Simulation summary

Q: What does PBEsol ΔSCF on r2SCAN geometries give for Sc replacing Ga (Sc_Ga) in cubic gallium phosphide (charge 0, atom: P with 3 Ga at 2.35 Å and 1 Sc at 2.51 Å, 2.5 Å from the defect) (remark: such values missed their lab check, which had only other elements; one k-point can split like atoms by about 0.3 eV)?
A: The core-level P 2p binding-energy shift (relative to the perfect crystal) is -0.39 eV.

Q: What does r2SCAN ΔSCF give for a P–O defect pair (P_In–O_P) in zinc-blende indium phosphide (F-43m) (charge +3, atom: P with 1 O at 1.52 Å and 3 P at 2.25 Å, part of the defect) (remark: such values missed their lab check, which had only other elements; one k-point can split like atoms by about 0.3 eV)?
A: The core-level P 2p binding-energy shift (relative to the perfect crystal) is 4.20 eV, the initial-state part of the P 2p shift (relative to the perfect crystal) is 3.64 eV and the final-state (screening) part of the P 2p shift (relative to the perfect crystal) is 0.56 eV.

Task: estimate the r2SCAN ΔSCF result for P on N's site next to S on N's site in wurtzite GaN (P63mc) (charge +1, atom: P with 4 Ga at 2.18 to 2.21 Å, part of the defect) (remark: such values missed their lab check, which had only other elements).
Answer: core-level P 2p binding-energy shift (relative to P on Ga's site at charge +2) -5.70 eV, initial-state part of the P 2p shift (relative to P on Ga's site at charge +2) -5.24 eV and final-state (screening) part of the P 2p shift (relative to P on Ga's site at charge +2) -0.46 eV